We ran DD-r²SCAN on the point defect Se_O in m-HfO₂ (on O bonded to 3 Hf at 2.08 Å on average, magnetization 1 μB per cell at charge +1 and 0 μB per cell at charge 0) (remark: it has rearranged away from the named sites; one charge is never the lowest (negative U); such values missed their lab check) and found that its vertical emission energy if radiative (electron capture at charge +1) is 2.90 eV and its vertical photoionization energy (electron release from charge 0) is 5.24 eV.

We ran DD-r²SCAN on the C_Si-Zn_Si complex in diamond cubic Si (spin state with total moment 2 μB for defect charge 0 and 1 μB for defect charge -1) (remark: the spin is unsure; such values missed their lab check) and found that its vertical emission energy if radiative (electron capture at charge 0) is 0.67 eV, its vertical photoionization energy (electron release from charge -1) is 0.94 eV, its vertical emission energy if radiative (hole capture at charge -1) is 0.21 eV and its vertical photoionization energy (hole release from charge 0) is 0.48 eV.